Computed values

According to r2SCAN-D4/SMD//B3LYP-D4, Si-N hydrolysis in Si(NH₂)₂F-NHSiH₃ (SiN cluster model, aqueous, F⁻-assisted) (3 further explicit waters, etchant at 1 mol/L, associative path) (remark: this method missed its lab check) has a Gibbs energy of the reactant complex relative to the separated reactants (25 °C) of 14.3 kJ/mol, a Gibbs energy of the first transition state relative to the separated reactants (Si-O forms and H transfer, 25 °C) of 57.9 kJ/mol, a Gibbs energy of the first intermediate relative to the separated reactants (adduct, 25 °C) of 33.0 kJ/mol, a Gibbs energy of the second transition state relative to the separated reactants (2 H transfers, 25 °C) of 32.7 kJ/mol, a Gibbs energy of the second intermediate relative to the separated reactants (adduct, 25 °C) of -24.1 kJ/mol and a Gibbs energy of the third transition state relative to the separated reactants (2 H transfers, 25 °C) of 34.9 kJ/mol.
At the LC-ωPBE-D3(BJ)/SMD//B3LYP-D4 level, the reaction of H₂SO₄ with In(OH)₂(H₂O)–AsH₂ (model compound for InAs) that cleaves the In–As linkage in aqueous solution (3 further explicit waters, etchant at 1 mol/L, its parts already together, a path on which the metal first binds the new group) (remark: this method missed its lab check; includes the metal's uptake of water; the metal may hold too few waters) shows a Gibbs energy of the reactant complex relative to the separated reactants (25 °C) of -84.3 kJ/mol, a Gibbs energy of the first intermediate relative to the separated reactants (with the bond whole and a new group other than water on the metal, 25 °C) of -94.7 kJ/mol, a Gibbs energy of the second transition state relative to the separated reactants (2 H transfers, 25 °C) of -18.8 kJ/mol, a Gibbs energy of the second intermediate relative to the separated reactants (with the bond whole and a new group other than water on the metal, 25 °C) of -69.4 kJ/mol, a Gibbs energy of the third transition state relative to the separated reactants (In-O forms, 25 °C) of -60.6 kJ/mol and a Gibbs energy of the third intermediate relative to the separated reactants (with the bond whole and a new group other than water on the metal, 25 °C) of -65.8 kJ/mol.